{"compound": "β-gallium oxide", "system": "substitutional Be impurity at the Ga site (Be_{Ga}), q = +1, S = 1, 4-coordinate Ga site, mean Ga–O distance 1.84 Å, near-C1 symmetry", "method": "DD-PBE0 on HSE06 geometries", "remark": "a lower, rearranged state exists", "total spin-up minus spin-down population of the Be atoms [electrons]": -0.01, "total spin-up minus spin-down population of the Ga atoms [electrons]": -0.04, "total spin-up minus spin-down population of the O atoms [electrons]": 2.05}